r2SCAN predicts that the (100) surface of Ni2ScO4 (I41/a) has a specific surface energy of 2.27 J m-2.
r2SCAN predicts that La3In2Ga3O12 (lanthanum indium gallium oxide) (Ia-3d) has a bulk modulus B0 of 149 GPa.
r2SCAN gives the (1 0 2) facet of ZrGeTe3 (Pnma) a specific surface energy of 0.07 J m-2.
Boltzmann equation in r²SCAN gives cubic BAs a coherence fraction κC/(κP + κC) at 300 K from r2SCAN BTE calculations of 0.04 %, a r2SCAN Boltzmann-transport lattice thermal conductivity anisotropy (highest/lowest direction) at 300 K of 1.00, a lattice thermal conductivity along the least conductive direction at 300 K (BTE, r2SCAN) of 1412.33 W m-1 K-1, a mean fractional phonon linewidth at T = 300 K from r²SCAN Boltzmann transport calculations of 0.03 %, a BTE-calculated mean phonon thermal conductivity κph at 300 K using the r²SCAN functional of 1412.33 W m-1 K-1 and a mean phonon thermal conductivity κph at 300 K and 20 nm grain size calculated with the r2SCAN functional of 24.5 W m-1 K-1. Experiment gives it a thermal conductivity of 11.4 W/(cm K), or 1140 W/(m K) (zincblende).